DFT results

Bi₂MgBa₂ (Cmc2₁, no. 36), V_Bi center, site 4a at 0 0.44 0.79 / HSE06 / transition level above valence band (+2/+1): 0.41 eV / transition level below conduction band (+2/+1): 0.54 eV / transition level above valence band (+1/0): 0.95 eV / transition level below conduction band (+1/0): 0.00 eV
In₂BaSe₄ (Fddd, no. 70), Inᵢ center / r2SCAN+rVV10 with HSE06 band edges (remark: further charges may be stable) / transition level above valence band (+3/+1): 0.28 eV / transition level below conduction band (+3/+1): 2.39 eV
Al₂SrO₄ (P2₁, no. 4), Pr_Sr center, site 2a at 0.2 0 0.03 / r2SCAN with HSE06 band edges (remark: further charges may be stable; 4f levels left out) / transition level above valence band (+1/0): 5.05 eV / transition level below conduction band (+1/0): 0.90 eV
SrO₂H₂ (Pnma, no. 62), V_Sr center / r2SCAN with HSE06 band edges (remark: further charges may be stable) / transition level above valence band (+3/+2): 0.34 eV / transition level below conduction band (+3/+2): 5.57 eV / transition level above valence band (+2/+1): 0.90 eV / transition level below conduction band (+2/+1): 5.02 eV / transition level above valence band (-1/-2): 2.54 eV / transition level below conduction band (-1/-2): 3.38 eV
theta-Al₂O₃ (C2/m, no. 12), V_O-Ga_Al / r2SCAN (remark: Ga_Al–v_O(+2) has rearranged away from the named sites) / transition level above valence band (+2/0): 1.75 eV
Ba₃NF₃ (P2₁/m, no. 11), V_Ba center, site 2e at 0.22 0.25 0.92 / HSE06 (remark: further charges may be stable) / transition level above valence band (-1/-2): 0.57 eV / transition level below conduction band (-1/-2): 1.71 eV
ordered Ba₀.₅Ca₀.₅Ga₂O₄ (Imm2, no. 44), La_Ca center / HSE06 / transition level above valence band (+1/0): 4.89 eV / transition level below conduction band (+1/0): 0.04 eV
CaF₂ (Fm3̄m, no. 225), La_Ca center / r2SCAN (remark: the host may rearrange around La_Ca(-1)) / transition level above valence band (0/-1): 7.70 eV
CaB₅O₈(OH)·H₂O (P2₁/c, no. 14), Cl_O center, site 4e at 0.47 0.59 0.74 / r2SCAN+rVV10 with HSE06 band edges / transition level above valence band (+1/-1): 4.55 eV / transition level below conduction band (+1/-1): 2.78 eV
Zn₂MgO₃ (Imm2, no. 44), Hᵢ center / DD-RSH-CAM (remark: further charges may be stable) / transition level above valence band (+1/-1): 4.78 eV / transition level below conduction band (+1/-1): 0.13 eV
YF3 (P-3c1), Ca on Y's site / DD-RSH-CAM (remark: further charges may be stable) / transition level above valence band (0/-1): 3.12 eV / transition level below conduction band (0/-1): 10.32 eV
In₂AgPSe₂ (I4̄m2, no. 119), Sn_In center / DD-RSH-CAM / transition level above valence band (+1/0): 1.10 eV / transition level below conduction band (+1/0): 0.01 eV
TlHCO₂ (Pnna, no. 52), Cuᵢ center / HSE06 (remark: further charges may be stable) / transition level above valence band (+2/+1): 0.46 eV / transition level below conduction band (+2/+1): 3.95 eV / transition level above valence band (+1/-1): 3.31 eV / transition level below conduction band (+1/-1): 1.10 eV
Zr3O3N2 (Cm), N on O's site, site 2a at 0.55 0 0.01 / r2SCAN with HSE06 band edges (remark: further charges may be stable) / transition level above valence band (0/-1): 0.43 eV / transition level below conduction band (0/-1): 3.45 eV
Ga₂ZnSe₄ (P4̄2m, no. 111), F_Se center / HSE06 (remark: further charges may be stable) / transition level above valence band (+1/-1): 1.81 eV / transition level below conduction band (+1/-1): 0.37 eV
quartz (SiO₂) (P3₂21, no. 154), C_O-As_Si / HSE06 (remark: As_Si–C_O(-3) has rearranged away from the named sites; the host may rearrange around As_Si–C_O(-3); As_Si–C_O(-3) may not be converged; As_Si–C_O can rearrange into a lower defect) / transition level above valence band (-1/-3): 6.95 eV / transition level below conduction band (-1/-3): 0.83 eV
SrTiN2 (P4/nmm), S on N's site, site 2c at 0.25 0.25 0.68 / r2SCAN with HSE06 band edges (remark: further charges may be stable) / transition level above valence band (+1/0): 1.95 eV / transition level below conduction band (+1/0): 0.01 eV
CaCrO4 (I41/amd), C on O's site / r2SCAN with HSE06 band edges (remark: further charges may be stable) / transition level above valence band (+2/+1): 1.78 eV / transition level below conduction band (+2/+1): 1.91 eV
CaAgBi (P63mc), La on Ca's site / HSE06 / transition level above valence band (+1/0): 0.13 eV / transition level below conduction band (+1/0): 0.00 eV
Mg2CdZnO4 (I-42m), Mg vacancy / r2SCAN with HSE06 band edges / transition level above valence band (-1/-2): 2.05 eV / transition level below conduction band (-1/-2): 0.94 eV
zinc-blende SiGe (F-43m), P on Ge's site next to a vacancy of Si, an ordered alloy / r2SCAN / transition level above valence band (+1/0): -0.01 eV / transition level above valence band (0/-1): 0.29 eV / transition level above valence band (-1/-2): 0.65 eV
GaInZn₃O₆ (R3m, no. 160), Hᵢ center / HSE06 / transition level above valence band (+1/0): 2.77 eV / transition level below conduction band (+1/0): 0.03 eV
LiAsSe2 (Cc), Sn on As's site / HSE06 / transition level above valence band (0/-1): 0.75 eV / transition level below conduction band (0/-1): 0.53 eV
alpha-P₃N₅ (C2/c, no. 15), Si_N center, site 8f at 0.14 0.36 0.9 / DD-RSH-CAM / transition level above valence band (+3/+2): 0.71 eV / transition level below conduction band (+3/+2): 5.71 eV / transition level above valence band (+2/+1): 1.51 eV / transition level below conduction band (+2/+1): 4.91 eV / transition level above valence band (+1/0): 1.85 eV / transition level below conduction band (+1/0): 4.58 eV